DFT results

* orthorhombic Au2GeS3 (No. 36): r²SCAN formation enthalpy -0.21 eV per atom
* trigonal TaVOs (No. 156): r²SCAN formation enthalpy -0.40 eV per atom
* cubic lead dioxide (No. 225): r²SCAN formation enthalpy -0.84 eV per atom; vs measured: PbO2 (tetragonal, P42/mnm): formation enthalpy -277.4 kJ/mol (298 K)
* monoclinic ZrTa3H4 (No. 10): r²SCAN formation enthalpy -0.27 eV per atom
* cubic Zn7Nb2N8 (No. 216): r²SCAN formation enthalpy -0.40 eV per atom
* Li17Nb3Rh2Te8 (P4/nmm): GGA-PBEsol formation enthalpy -0.85 eV per atom
* titanite-type NaTiO(PO4): r2SCAN+rVV10 formation enthalpy -2.85 eV per atom
* CsCN (Pmmn): r²SCAN formation enthalpy -0.37 eV per atom; vs measured: CsCN (Pm-3m): formation enthalpy -121 kJ/mol (298.15 K)
* tetragonal Cs2LiTl2Cl5 (No. 119): r2SCAN+rVV10 formation enthalpy -1.82 eV per atom
* monoclinic KBi (No. 14): r2SCAN+rVV10 formation enthalpy -0.48 eV per atom
* monoclinic mercury(I) oxide (No. 11): rev-vdW-DF2 formation enthalpy -0.20 eV per atom
* triclinic Zn3Al2Sb2Te3 (No. 1): r2SCAN+rVV10 formation enthalpy -0.37 eV per atom